Computed values

monoclinic HfO$_2$ [P2$_1$/c, no. 14], Ta interstitial (Ta$_{i}$), charge +3, atom: O with 3 Hf at 2.18 to 2.24 Å, 1 Ta at 2.25 Å and 1 O at 2.62 Å, 2.3 Å from the defect | HSE06 ΔSCF on r2SCAN geometries (remark: such values missed their lab check; the ground state's spin is unsure) | O 1s binding energy shift with respect to the corresponding site in the pristine bulk: 0.83 eV | O 1s core-level binding energy shift relative to the average over O sites in the perfect crystal: 1.09 eV